First-principles data

1. Ag8 Sn3 (100) surface [No. 12], 9.1 Å thick film: DFT (r2SCAN) (remark: doubtful) density of states within about 0.2 eV of the Fermi level 0.343 states/eV per atom
2. As2 Na1 Pb2 Rb1 (11-20) surface [No. 156], 10.7 Å thick film: MACE-MPA-0 (machine-learned potential) surface energy 0.3 J/m2
3. InSnSb [F-43m]: PET-OMat-S (machine-learned potential) volume 34 Å³/atom
4. SrCa5O6 [C2/m]: hybrid DFT (HSE06) energy of formation -3.0 eV/atom
5. Ir2 Mn1 Ta1 [No. 123], Pb_Ta, 1 of 8 replaced: TM (remark: doubtful: it includes the strain energy of another functional's geometry) substitution energy 2.9 eV
6. Cr2 Fe1 Se4 (010) surface [No. 12], 3.6 Å thick film: hybrid DFT (HSE06) (remark: doubtful: it includes the strain energy of another functional's geometry) surface energy 0.5 J/m2
7. Bi1 C2 Sc4 Zn1 (11-20) surface [No. 187], 5.0 Å thick film: DFT (r2SCAN) density of states within about 0.2 eV of the Fermi level 0.564 states/eV per atom
8. Ba2 Ir1 Ni1 O6 [No. 225], Cu_Ni, 1 of 4 replaced: DFT (PBEsol) (remark: doubtful: the moment doesn't fit the electron count, so bands are partly filled on this k-mesh) density of states within about 0.4 eV of the Fermi level 0.510 states/eV per atom, spin polarisation near the Fermi level 9.23 %, net spin moment of the cell 18.2 μB, largest spin moment on one atom 1.655 μB
9. Ag5 Na7 O16 Sb4 [No. 3]: SevenNet-0 (machine-learned potential) elastic Debye temperature 298.0 K
10. F1 H5 Rb2 Si1 [No. 107], neutral Vac_Rb, pure-element reservoirs, 36-atom supercell: SOGGA defect formation energy 3.4 eV
11. Ca2 Hf1 P3 Pt7 [No. 22]: DFT (r2SCAN) lattice constant a 5.726 Å, lattice constant b 5.729 Å, lattice constant c 27.25 Å
12. As2 Cd3 Cs1 P1 Zn1 [No. 69]: SevenNet-l3i5 (machine-learned potential) (remark: doubtful: the cell and its end members may not have kept one structure) energy of mixing from CsZn4PAs2 and CsCd4PAs2 in the P4/mmm structure 10.60 meV/atom